Simulation summary

Sc$_{2}$Se$_{3}$ (Fddd) by DD-RSH-CAM with spin-orbit coupling -> calculated minimum direct energy gap less the fundamental gap with the dielectric-dependent range-separated hybrid DD-RSH-CAM 0.01 eV